{"compound": "francium calcium zinc iodide (Fr2CaZnI6)", "space_group": "P-3m1", "method": "GGA-PBEsol", "remark": "without LO-TO splitting", "highest optical phonon frequency at Γ [1/cm]": 214}
{"compound": "copper aluminum tin telluride (CuAlSnTe4)", "space_group": "I-4", "method": "MACE-MPA-0 (machine-learned potential)", "remark": "without LO-TO splitting", "highest optical phonon frequency at Γ [1/cm]": 277}
{"compound": "HfCdZn", "space_group": "P4/nmm", "method": "GGA-PBEsol", "remark": "without LO-TO splitting", "highest optical phonon frequency at Γ [1/cm]": 167}
{"compound": "cesium mercury bromide (Cs2HgBr)", "space_group": "Cmcm", "method": "DFT-LDA", "remark": "without LO-TO splitting", "highest optical phonon frequency at Γ [1/cm]": 94}